DFT results

Compound; Space group; System; Theory; Ionisation energy [eV]
HgCd2S2Se; #156; (11-20) surface, 4.3 Å thick film; r2SCAN meta-GGA; 6.01